crystal  case  theory  ²⁷Al quadrupolar coupling constant [MHz]  net unpaired spin inside the atomic Voronoi polyhedron [electrons]
sapphire (Al2O3)  Y_Al-Zr_Al, charge 0, spin 1/2, about C3 symmetry, nucleus: Al with 6 O at 1.84 to 2.01 Å, 3.52 Å from the atom with the most spin, mean of 3 alike  r²SCAN on HSE06 geometries  -4.34  0.001